At the Stillinger-Weber (force field) level, trigonal Zn₆SeTe₅ in P3m1, trigonal shows a volume per atom of 27 A^3/atom.